D022 Ni3Ta (I4/mmm)
functional: the bands' velocities (r2SCAN, with PBEsol's spin-orbit correction)
Drude plasma frequency from r2SCAN, SOC-corrected where applicable: 4.30 eV